DFT results

Q: What does HSE give for P on Si's site in alpha-Si3N4 [P31c] (on the 6c site with 4 N neighbours at a mean 1.73 Å) (remark: this charge state isn't settled)?
A: The nearest-neighbour P–N distance, charge state -1 is 1.67 Å, the off-centre displacement of the P atom at charge -1 is 0.95 Å, the nearest-neighbour P–N distance, charge state -3 is 1.72 Å, the off-centre displacement of the P atom at charge -3 is 0.88 Å, the nearest-neighbour P–N distance, charge state -5 is 1.90 Å and the off-centre displacement of the P atom at charge -5 is 0.94 Å.

Q: What does HSE give for P on B's site in Al7BN8 [Cm] (an ordered alloy) (remark: this charge state isn't settled)?
A: The nearest-neighbour P–N distance, charge state +2 is 1.69 Å, the off-centre displacement of the P atom at charge +2 is 0.04 Å, the nearest-neighbour P–N distance, charge state 0 is 1.75 Å, the off-centre displacement of the P atom at charge 0 is 0.05 Å, the nearest-neighbour P–N distance, charge state -2 is 1.81 Å and the off-centre displacement of the P atom at charge -2 is 0.50 Å.

Task: estimate the r²SCAN result for the point defect $\mathrm{P_{Al}}$ in AlN.
Answer: nearest-neighbour P–N distance, charge state 0 1.77 Å, off-centre displacement of the P atom at charge 0 0.11 Å, nearest-neighbour P–N distance, charge state -2 1.84 Å and off-centre displacement of the P atom at charge -2 0.60 Å

Q: What does DD-RSH-CAM give for the point defect $\mathrm{P_{Ga}}$ in GaN?
A: The nearest-neighbour P–N distance, charge state +2 is 1.69 Å and the off-centre displacement of the P atom at charge +2 is 0.01 Å.

Q: What does r²SCAN give for the point defect $\mathrm{P_{C}}$ in Si$_{2}$CN$_{4}$ [Aea2]?
A: The nearest-neighbour P–N distance, charge state +1 is 1.49 Å, the off-centre displacement of the P atom at charge +1 is 0.73 Å, the nearest-neighbour P–N distance, charge state 0 is 1.53 Å, the off-centre displacement of the P atom at charge 0 is 0.55 Å, the nearest-neighbour P–N distance, charge state -1 is 1.57 Å and the off-centre displacement of the P atom at charge -1 is 0.68 Å.

Q: What does DD-RSH-CAM give for the point defect $\mathrm{P_{Al}}$ in ordered Sc$_{0.125}$Al$_{0.875}$N [Cm] (atomically ordered alloy, substitution at the 2a Wyckoff site, 4 neighbouring N atoms, average site–N distance 1.91 Å)?
A: The nearest-neighbour P–N distance, charge state -2 is 1.74 Å, the off-centre displacement of the P atom at charge -2 is 0.75 Å, the nearest-neighbour P–N distance, charge state -4 is 1.87 Å and the off-centre displacement of the P atom at charge -4 is 0.87 Å.

Q: What does HSE give for the point defect $\mathrm{P_{i}}$ in YAl$_{3}$N$_{4}$ [Cm] (chemically ordered alloy) (remark: this charge state isn't settled)?
A: The nearest-neighbour P–N distance, charge state -1 is 1.67 Å.